amorphous InGaZnO4 generated with a cooling rate of 3 K/ps, O atom (bonded to 1 In, 1 Ga and 2 Zn; to 1 In, 1 Ga and 1 Zn without the defect; 2.53 Å from the defect) at interstitial H (charge -1; as a hydroxyl; nearest metals Zn at 2.3 Å, Zn at 2.5 Å, In at 2.6 Å, In at 2.6 Å and Ga at 3.0 Å) by LAK on r²SCAN geometries (remark: such values missed their lab check; a learned potential made the glass; it may ionize in a larger cell; metals trap two of the electrons, and in HSE06 such forms are almost never as stable as charge +1) → ¹⁷O quadrupole coupling C_Q (eQV_zz/h) -1.91 MHz
amorphous In-Zn mixed oxide with a molar In-to-Zn ratio of 1:1, O atom (neighbours Zn at 1.96 Å (which has 4 O), Zn at 2.02 Å (4 O), In at 2.26 Å (5 O), In at 2.27 Å (6 O); 2.52 Å from the defect) at an O vacancy (charge +2; the missing O was bonded to 2 In and 1 Zn; nearest metals In at 2.1 Å, Zn at 2.2 Å, In at 2.3 Å, Zn at 2.9 Å and In at 2.9 Å) by LAK on r²SCAN geometries (remark: such values missed their lab check; a learned potential made the glass) → ¹⁷O quadrupole coupling C_Q (eQV_zz/h) -2.60 MHz, quadrupole asymmetry parameter η 0.43
amorphous Ga-Zn mixed oxide with a molar Ga-to-Zn ratio of 1:2, O atom (bonded to 1 Ga and 3 Zn; 3.22 Å from the defect) at interstitial H (charge +1; as a hydroxyl; nearest metals Ga at 2.4 Å, Zn at 2.5 Å, Zn at 2.6 Å, Ga at 2.8 Å and Zn at 3.1 Å) by r2SCAN meta-GGA (remark: such values missed their lab check; a learned potential made the glass) → ¹⁷O quadrupole coupling C_Q (eQV_zz/h) 2.29 MHz, quadrupole asymmetry parameter η 0.80
Ga2O3 (amorphous), O atom (bonded to 3 Ga; 2.48 Å from the defect) at interstitial H (charge -1; as a hydroxyl; nearest metals Ga at 2.4 Å, Ga at 2.4 Å, Ga at 2.8 Å, Ga at 3.0 Å and Ga at 3.3 Å) by HSE06 on r²SCAN geometries (remark: such values missed their lab check; a learned potential made the glass; metals trap two of the electrons, and in HSE06 such forms are almost never as stable as charge +1; includes a lasting rearrangement of the glass) → ¹⁷O quadrupole coupling C_Q (eQV_zz/h) 5.07 MHz